Computed values

At the r²SCAN+rVV10 level, rhombohedral Ba2RhCu2 (space group R-3m, #166) shows a number of electrons outside the atoms per formula unit of 0.22.

At the r²SCAN level, the 197Au Mössbauer spectrum of Pd2AgAu (space group P4/mmm) shows an Au quadrupole splitting of -0.51 mm/s, an Au-site Vzz of -4.80 ×10²¹ V/m² and an electric field gradient asymmetry η at the gold nucleus of 0.00.

At the r²SCAN+SOC level, hexagonal Sc6MnSn2 (space group P-62m, #189) shows a m_orb(Mn) for M ∥ c of 0.011 Bohr magnetons and an orbital moment of Mn for a-axis magnetisation of 0.009 Bohr magnetons.

According to r²SCAN, the 197Au Mössbauer spectrum of Ag2AuF3 (space group C2/m) has an Au quadrupole splitting of -2.99 mm/s, an Au-site Vzz of -28.0 ×10²¹ V/m² and an electric field gradient asymmetry η at the gold nucleus of 0.16.

According to r²SCAN+SOC, beta-Sr2GeN2 (remark: The undoped crystal's own electrons and holes change the coefficient by 10 μV/K or more up to 10²⁰ per cm³ at 300 K, up to 10²⁰ at 600 K and up to 10²⁰ at 900 K, and the second set's often at heavier doping and lower temperature too. Those values, of which some even have their sign reversed, hang on the overlap, and on giving electrons and holes the same relaxation time. r2SCAN can close a real gap. HSE06 gives these bands a gap of 0.01 eV) has an undoped Seebeck coefficient α at 300 K (scattering rate ∝ DOS) of 3 uV/K.

According to r²SCAN, monoclinic VCoSi (space group P21/m, #11) has a ΔE_hull of 30 meV atom⁻¹.

At the r²SCAN level, Ca3Ir2As4 (space group C2/m) shows an Ir-site Vzz of 7.12 ×10²¹ V/m², an electric field gradient asymmetry η at the iridium nucleus of 0.70, an absolute value of eQV_zz/h at the iridium nucleus of 140 MHz and a position of the highest-frequency peak in the iridium NQR spectrum of 75.6 MHz.

According to r²SCAN, tetragonal LaMnCoP2 (space group I-4m2, #119) has a lowest magnon velocity of 32 km/s.

At the r²SCAN+SOC level, sodium vanadium jarosite (NaV3(SO4)2(OH)6) shows a MAE density of -0.25 MJ/m³ and a magnetic anisotropy ΔE of -0.13 meV per magnetic atom.

At the r²SCAN+rVV10 level, monoclinic AgCrP2Se6 (space group C2, #5) shows an rms displacement of Ag along the a axis at 298 K of 0.172 Å, an Ag rms displacement from equilibrium along b, ⟨u_b²⟩^(1/2), at 298 K of 0.166 Å, a u_rms of Ag along c at 298 K of 0.217 Å, an rms displacement of Cr along the a axis at 298 K of 0.089 Å, a Cr rms displacement from equilibrium along b, ⟨u_b²⟩^(1/2), at 298 K of 0.090 Å and a u_rms of Cr along c at 298 K of 0.111 Å.

At the r²SCAN level, 193Ir Mössbauer spectroscopy of triclinic IrSi4P4 (space group P1, #1) shows an Ir quadrupole splitting of -0.78 mm/s, an Ir-site Vzz of -4.73 ×10²¹ V/m² and an electric field gradient asymmetry η at the iridium nucleus of 0.66.

At the HSE level, monoclinic Na2DyBiSe4 (space group P2/m, #10) (remark: 4f levels left out) shows a computed Eg (with SOC) of 1.83 eV and a computed Eg^dir (with SOC) of 1.97 eV.

According to r²SCAN, PtSn2 (space group P21/c) has a Pt-site Vzz of 8.00 ×10²¹ V/m² and an electric field gradient asymmetry η at the platinum nucleus of 0.67.

At the r²SCAN+rVV10 level, monoclinic Sr6PdP (space group C2/m, #12) shows a P-site Vzz of -0.26 ×10²¹ V/m² and an electric field gradient asymmetry η at the phosphorus nucleus of 0.92.

According to r²SCAN, 197Au Mössbauer spectroscopy of hexagonal MgZrAu (space group P63/mmc, #194) has an Au quadrupole splitting of -0.34 mm/s, an Au-site Vzz of -3.20 ×10²¹ V/m² and an electric field gradient asymmetry η at the gold nucleus of 0.00.

According to r²SCAN, 193Ir Mössbauer spectroscopy of tetragonal Ir2TaAl (space group P4/mmm, #123) has an Ir quadrupole splitting of 0.57 mm/s, an Ir-site Vzz of 3.67 ×10²¹ V/m² and an electric field gradient asymmetry η at the iridium nucleus of 0.00.

At the r²SCAN+rVV10 level, orthorhombic Rb2AuBi (space group Cmcm, #63) shows an Au-site Vzz of -44.5 ×10²¹ V/m² and an electric field gradient asymmetry η at the gold nucleus of 0.11.

According to r²SCAN, NaZr2(PO4)3 (space group R-3c) (at 300 K) has a median mean free path (MFP) of heat-conducting phonons of 10 nm and a median phonon lifetime (heat-carrying modes) of 3.1 ps.

According to r²SCAN+rVV10, P21/c Co2Al9(101) on P63/mmc WS2(0001) (remark: this method failed a lab check: work of separation) has a W_sep of 0.72 J/m².

At the r²SCAN+U shifted to the HSE06 gap level, trigonal Sr4FeRh2O9 (space group P321, #150) shows an α_direct at λ = 589 nm of 19 per μm.

At the r²SCAN shifted to the HSE06 gap level, rhombohedral BaRu(BO3)2 (space group R-3c, #167) shows an α_direct at λ = 589 nm of 26 per μm.

According to r²SCAN+SOC, Y2MnAl3 (space group P63/mmc) has a MAE density of -0.066 MJ/m³ and a magnetic anisotropy ΔE of -0.049 meV per magnetic atom.

According to r²SCAN, La2MnRh2 (space group Immm) has an elastic anisotropy index Aᵁ of 2.5.

At the r²SCAN+SOC level, orthorhombic CoZn2Ga (space group Pmmn, #59) shows a MAE density of 0.22 MJ/m³ and a magnetic anisotropy ΔE of 0.070 meV per magnetic atom.

According to r²SCAN+rVV10, orthorhombic KCeAuSe3 (space group Cmcm, #63) has an Au-site Vzz of -9.67 ×10²¹ V/m², an electric field gradient asymmetry η at the gold nucleus of 0.18, an absolute value of eQV_zz/h at the gold nucleus of 128 MHz and a position of the highest-frequency peak in the gold NQR spectrum of 64.3 MHz.

At the r²SCAN+SOC level, monoclinic MnFeOTe (space group P21/m, #11) shows a MAE density of 1.22 MJ/m³ and a magnetic anisotropy ΔE of 0.29 meV per magnetic atom.

According to r²SCAN, Hf3Zr3AuSb2 (space group P-62m) has an electric field gradient asymmetry η at the hafnium nucleus of 0.20.

At the r²SCAN level, Sr3CoIrO6 (space group R-3c) shows a computed Eg (with SOC) of 0.39 eV.

According to r²SCAN, the 193Ir Mössbauer spectrum of CaIrGa3Al (space group Pmma) has an Ir quadrupole splitting of 0.33 mm/s, an Ir-site Vzz of 1.93 ×10²¹ V/m² and an electric field gradient asymmetry η at the iridium nucleus of 0.78.

According to r²SCAN, 197Au Mössbauer spectroscopy of monoclinic Ba3Sr2Au2 (space group C2/m, #12) has an Au quadrupole splitting of 0.64 mm/s, an Au-site Vzz of 5.67 ×10²¹ V/m² and an electric field gradient asymmetry η at the gold nucleus of 0.66.

According to r²SCAN, aragonite-type SrCO3 (T/K = 300) has a cutoff frequency for 90% of the phonon heat transport of 188 cm-1.

At the r²SCAN+SOC level, tetragonal Cr2MnFeAl2 (space group P4mm, #99) shows a MAE density of 0.29 MJ/m³ and a magnetic anisotropy ΔE of 0.038 meV per magnetic atom.